| Crystal | Space group | Case | Functional | Remark | Result |
|---|---|---|---|---|---|
| Bi-2234 (Sr<sub>2</sub>Ca<sub>3</sub>Bi<sub>2</sub>Cu<sub>4</sub>O<sub>12</sub>) | - | - | r2SCAN+rVV10 | has imaginary modes; may be too low, without LO-TO splitting | maximum phonon frequency 680 cm⁻¹ |
| V<sub>4</sub>Fe<sub>2</sub>Si<sub>5</sub> | Ibam, #72 | - | r2SCAN | - | minimum Fe–Si interatomic distance 2.35 Å; shortest Si–Si bond length 2.36 Å; minimum V–Si interatomic distance 2.36 Å |
| Pb<sub>2</sub>AuI<sub>7</sub> | P-1, #2 | CB electrons | r2SCAN + SOC | The undoped crystal's own electrons and holes change the coefficient by 10 μV/K or more up to 10¹⁹ per cm³ at 900 K, and the second set's often at heavier doping and lower temperature too. Those values hang on the gap, and on giving electrons and holes the same relaxation time. r2SCAN usually makes a gap too narrow. HSE06 gives these bands a gap of 1.29 eV | Seebeck coefficient (1e+18 cm⁻³ doping, 600 K) -688 μV/K; Seebeck coefficient (1e+19 cm⁻³ doping, 600 K) -495 μV/K; Seebeck coefficient (1e+20 cm⁻³ doping, 600 K) -297 μV/K; Seebeck coefficient (1e+21 cm⁻³ doping, 600 K) -94 μV/K |
| MgAlBO<sub>4</sub> | Pnma, #62 | - | r2SCAN | - | one-dimensional r.m.s. amplitude of vibration of magnesium atoms at 0 K 0.048 Å; one-dimensional r.m.s. amplitude of vibration of aluminum atoms at 0 K 0.042 Å; one-dimensional r.m.s. amplitude of vibration of boron atoms at 0 K 0.049 Å; one-dimensional r.m.s. amplitude of vibration of oxygen atoms at 0 K 0.048 Å |